Crystal & Symmetry & Case & Theory & Remark & Result \\
\hline
rhombohedral KNbO3 & R3m & -1% biaxial strain in the (0001) plane & PBE & doubtful & shortest distance from O to its first shell of neighbours 1.881 Å; longest distance from O to its first shell of neighbours 1.881 Å \\
ordered Ga$_{0.125}$Al$_{0.875}$N & Cm, monoclinic & - & PBEsol & - & calculated band gap 3.78 eV \\
K$_{5}$Fe$_{3}$O$_{6}$ & I-42d, tetragonal & - & PBE+U & - & formation energy -1.61 eV/atom \\
ordered In$_{0.5}$Al$_{0.5}$P & P3m1, trigonal & - & PBEsol & - & elastic constant C33 153.1 GPa; elastic constant C44 30.19 GPa; Poisson's ratio (Hill average) 0.290; Vickers hardness (empirical estimate) 5.582 GPa; longitudinal speed of sound in a polycrystal 5.803 km/s; transverse speed of sound in a polycrystal 3.157 km/s \\